[GFN1-xTB (tight binding)] Ga3NO3 (P63/m), (10-10) plane strained biaxially by -2.4%: volume = 13.7 Å³ per atom